## monoclinic Tl3ScSe3(100) (P2_1/m)
r2SCAN results
surface energy: 0.13 J/m2

## hexagonal GdNi3AlB(10-12) (P6/mmm)
r2SCAN results
surface energy: 1.91 J/m2

## tetragonal Ga2GeTe(101) (I-42d)
r2SCAN+rVV10 results
remark: may be polar
surface energy: 0.84 J/m2

## tetragonal NaLa2Rh3PdGe3(001) (P-4m2)
r2SCAN results
surface energy: 0.76 J/m2

## Zr2FeNiSb2 (R3m), (01-18) surface, no spin
r2SCAN results
remark: may be polar
surface energy: 1.80 J/m2

## orthorhombic VNiB(210) (Pnma), non-spin-polarized
r2SCAN results
surface energy: 3.03 J/m2

## Hg27S26Br (F-43m), (110) surface
r2SCAN results
surface energy: 0.24 J/m2

## monoclinic Ba3Mo2O8(001) (C2/c)
r2SCAN results
remark: perhaps lowered by a distortion
surface energy: 0.56 J/m2

## orthorhombic Tl2SnTe3(110) (Pnma)
r2SCAN+rVV10 results
remark: perhaps lowered by a distortion
surface energy: 0.33 J/m2

## BaMgSn2 (Pnma), (210) surface
r2SCAN results
surface energy: 0.47 J/m2

## cubic Tb2PtZn(110) (Fm-3m)
r2SCAN results
surface energy: 1.03 J/m2

## monoclinic Ga2AlAsTe3(001) (Cm)
r2SCAN results
surface energy: 0.37 J/m2